Simulation summary

* Si(100)-(2×1), with one H on each dimer atom, etch step (*Si)2(*SiH)SiF + HF(g) → (*Si)(*SiH)SiF2 + *SiH (HF breaking the Si-Si back bond; doped with As; As in place of a subsurface Si, two bonds from the site), 1.18 nm² cell: RPBE//r²SCAN+rVV10 (remark: not checked against measurements; a state is metallic, and so sensitive to the k-mesh) energy change on adsorption of the intact reactant (negative if bound) -0.07 eV, reaction energy E_rxn of product formation at the best site located, referenced to infinitely separated reactants -0.30 eV